Within DFT (r2SCAN), Cr2C (space group Pbcn) is found to have a mean Cr Bader volume of 10.5 Å^3 and a mean C Bader volume of 10.7 Å^3.

Within DFT (r2SCAN), W3V2Ti2 (space group R-3m) is found to have an average QTAIM charge of Ti of 1.16 e, an average QTAIM charge of V of 0.48 e and an average QTAIM charge of W of -1.09 e.

Sr2TiIrO6 (space group C2/m) was studied in hybrid DFT (HSE06), where its largest sphere-integrated Ir moment magnitude equals 0.49 μ_B.

Ba3Si2As4 (space group C2/c) was studied in r2SCAN+rVV10, where its bulk modulus K equals 43 GPa.